DFT results

When an N atom (in C2H6NSi; bonded to 2 C and Si) of reacted SiH3(NMe2) (split into C2H6NSi (on Mo) and 3 × H (on Mo)) on bare Mo(110) (coverage 0.89 per nm²) is calculated with r2SCAN+rVV10 (remark: other products may be lower), the N–C bond length is 1.45 Å, the N–Si bond length is 1.70 Å and the height above the topmost non-hydrogen atom of the adsorbate-free surface is 3.5 Å.